First-principles data

MgZnO2(100) slab in Cmmm, 11.6 Å film by GGA-PBEsol -> mean distance to the nearest neighbour 1.913 Å, distance between the film's outermost nuclei 10.66 Å, shortest distance between two atoms 1.885 Å
HfTiN(100) slab in Pmn21, 7.8 Å film by GGA-PBEsol -> mean distance to the nearest neighbour 2.046 Å, distance between the film's outermost nuclei 6.151 Å, shortest distance between two atoms 1.925 Å